| Compound | Space group | Case | Functional | Remark | Result |
|---|---|---|---|---|---|
| CaCuPtSi2 | No. 119 | - | r2SCAN | - | volumetric mass density 7.043 g/cc; mean distance to the closest neighbouring atom 2.553 Å; lattice parameter along the a axis 4.113 Å; length of lattice vector c 9.891 Å; mean Cu-site bond distance (CN = 4) 2.421 Å |
| CaAgSb | No. 216 | - | PBEsol | without LO-TO splitting | highest Γ-point phonon frequency 186 1/cm |
| Zn2Mg2SeTe3 | No. 160 | ε_[11-20] = +2%, uniaxial | PET-MAD-S 1.6 (machine-learned potential) | - | cell volume per atom 29 Å³ per atom |
| InGa2Al2P5 | I-4m2 | - | PBEsol | - | K_0 82 GPa |
| AlB3P2As2 | No. 156 | under biaxial strain of +2% in the (0001) plane, other dimensions fixed | HSE06 | doubtful | calculated minimum direct band gap 0.774 eV |
| SrSiAsP | No. 24 | - | HSE06 | - | calculated band-gap energy 1.7 eV |
| TaPt | No. 123 | - | WC | - | formation energy -0.7 eV/atom |
| AgPSe | No. 62 | - | PBEsol | - | lowest zone-center optical phonon frequency (negative if imaginary) -64.02 1/cm |
| Nb3Co | No. 223 | - | PBEsol | - | K_0 207 GPa |
| CaZn5S4Te2 | No. 156 | - | PET-MAD-S 1.6 (machine-learned potential) | - | formation energy -0.9 eV/atom |
| ordered Mg0.25Zn0.75Te | No. 215 | +3% equibiaxial strain in (110) | PBEsol | - | lowest zone-center optical phonon frequency (negative if imaginary) 54.28 1/cm |
| K2Li2SnTe4 | No. 42 | +1.2% equibiaxial strain in (001) | PBEsol | - | lowest zone-center optical phonon frequency (negative if imaginary) 42.04 1/cm |
| ordered Hf0.5Zr1.5In | No. 164 | - | r2SCAN | - | DOS near E_F (about ±0.4 eV) 0.956 states/eV per atom; highest Γ-point phonon frequency of the simulation cell 209.1 1/cm; Zr2In–Hf2In mixing energy (P63/mmc endmembers as reference) 1.458 meV atom⁻¹ |
| TiPdIn | No. 63 | using the HfPdIn cell parameters | HSE06 | - | net magnetization 0.3 Bohr magnetons per atom |
| HfPdZnSi2 | I-4m2 | - | PBEsol | without LO-TO splitting | highest Γ-point phonon frequency 552 1/cm |
| Li2GaO2F | No. 164 | - | r2SCAN | - | electron effective mass 0.52 m₀ |
| KNa3SiCN4 | No. 8 | - | HSE06 | - | electron effective mass 0.56 m₀ |
| MgRh5 | P-62m | -1% biaxial strain in the (0001) plane | PBEsol | - | cell volume per atom 14 Å³ per atom |
| Ca3SeO6 | No. 148 | - | HSE06 | - | cell volume per atom 12 Å³ per atom |
| WPt2Cu | No. 123 | - | r2SCAN | - | DOS near E_F (about ±0.2 eV) 0.439 states/eV per atom; ⟨v_F⟩ 5.734 10⁵ m/s |
| 2H-NbS2 | - | ε_[11-20] = +1%, uniaxial | MS-B86bl | - | DOS near E_F (about ±0.2 eV) 0.898 states/eV per atom |
| NaAlHfPbO6 | R3 | - | HISS+SOC | - | cell volume per atom 12 Å³ per atom |
| ordered Zr0.5Ti1.5C | No. 6 | - | r2SCAN | - | mean Zr-site bond distance (CN = 3) 2.286 Å |
| CdZn4SSe4 | No. 119 | - | PBEsol | - | C13 53.85 GPa; C33 87.50 GPa; C44 34.60 GPa; isotropic Poisson ratio (VRH) 0.323; v_L (polycrystal) 4.332 km s⁻¹; transverse sound velocity v_t of the polycrystalline aggregate 2.215 km s⁻¹ |
| Ca4Po3Te | No. 221 | - | HSE06 | - | calculated band-gap energy 2.2 eV |
| Ti2Ag3 | No. 12 | - | r2SCAN+rVV10 | - | net magnetization 0.6 Bohr magnetons per atom |
| VS2 | R-3m | - | HISS | - | highest spin moment of any atom 1.211 μB |
| Sn3SiS8 | P-4 | - | HSE06 | - | calculated band-gap energy 3.2 eV |
| NaCuHgSnSe4 | No. 82 | - | HISS | - | calculated band-gap energy 1.4 eV |
| Ba3OS2 | No. 164 | - | HSE06+BSE | - | n_BSE(589 nm) 2.401 |
| Cu2ScGaSe4 | No. 121 | - | HSE06 | - | calculated band-gap energy 1.9 eV |
| In2Al2P3As | No. 160 | - | r2SCAN | without LO-TO splitting | highest Γ-point phonon frequency 440 1/cm |